Task: estimate the r2SCAN+rVV10 result for a loss peak (mostly the Si-H stretch of SiH bonded to Ge and two Si) in the infrared difference spectrum (after less before, reacting groups only, field normal to the surface, 20 cm-1 line width) of the step B2H6(g) → BH3* + BH3(g) (at two bonded surface atoms (bare Ge and bare Ge)) on H-terminated Si(110) (apart from the reaction site) (slab model with a cell area of 1.3 nm²) (remark: the product may have lower forms).
Answer: harmonic frequency 2128 1/cm